DFT results

formula, symmetry, system, functional, remark, result
alpha-Al2O3, R-3c, "F on O's site next to N on O's site, charge -1, spin 1/2, about C1 symmetry, nucleus: Al with 5 O at 1.87 to 2.11 Å, with the most spin", DFT-HSE06, this charge is never the stable one, quadrupole coupling constant C_Q(²⁷Al) -8.52 MHz; asymmetry parameter η 0.56; spin density integrated over the atom's Voronoi cell 0.418 electrons; net s-electron spin within the atom's projector augmented-wave sphere 0.167 electrons; N_p↑ − N_p↓ in the atom's PAW sphere 0.085 electrons; d-orbital spin population in the atom's PAW sphere 0.009 electrons
AlN, -, "calcium–scandium complex (Ca_Al–Sc_Al), charge +1, spin 1, about Cs symmetry, nucleus: Al with 4 N at 1.85 to 1.94 Å, 1.94 Å from the atom with the most spin, mean of 2 alike", PBEsol on HSE06 geometries, -, quadrupole coupling constant C_Q(²⁷Al) 7.93 MHz; spin density integrated over the atom's Voronoi cell 0.001 electrons